Compound & Case & Method & Remark & Result \\
\hline
F-terminated amorphous Al$_2$O$_3$ (7.2 F nm⁻²) & F atom (bonded to W, and to Al of the surface; one of 3 alike) of intact adsorbed WF6, θ = 0.90 nm⁻² & r2SCAN on r2SCAN+rVV10 geometries & one small patch, and a learned potential made the glass; the surface is metastable, as it has a lower form; a bond of the surface opens & ground-state partial charge on F from Bader analysis -0.73 e; Bader charge of F with the core hole (hole charge included) -0.02 e; adsorbate's uptake of Bader electrons in response to core ionisation (overstates the charge transfer) 0.18; highest minus lowest initial-state F 1s core-level shift (CLS) among like atoms 0.15 eV \\
hydroxylated monoclinic HfO2(-111), with 2.3 terminal OH and 2.3 bridging OH per nm² & F atom (bonded to Hf of the surface) of intact adsorbed ClF3, coverage 0.76 per nm² & r2SCAN on r2SCAN+rVV10 geometries & partly dissociated, with a bond stretched by over 18%; at best metastable, as a reacted form is lower; less sure, as electrons probably drifted into a level that the hole pulls down & Bader charge of F with the core hole (hole charge included) 0.01 e; adsorbate's uptake of Bader electrons in response to core ionisation (overstates the charge transfer) 0.29 \\
α-cristobalite SiO$_2$ (101) with silanol number α$_{OH}$ = 4.9 nm⁻² (single silanols) & F atom (in FXe; bonded to Xe) of reacted XeF2 (split into FHOXe (with OH from the slab, with no bond to the surface) and F (on Si)), θ = 0.61 nm⁻² & r2SCAN on r2SCAN+rVV10 geometries & other products may be lower & ground-state partial charge on F from Bader analysis -0.62 e; Bader charge of F with the core hole (hole charge included) 0.04 e; adsorbate's uptake of Bader electrons in response to core ionisation (overstates the charge transfer) 0.34 \\